Formula; Space group; Case; Theory; Result
Nb2CoNi3Si4; C222; -; vdW-DF-C09; total magnetic moment per atom 0.07 Bohr magnetons per atom
Cs3FrBr4; Cmmm, No. 65; -1.5% biaxial strain in the (010) plane; r²SCAN+D3(BJ)-ATM; V/N 47.4 Å³ per atom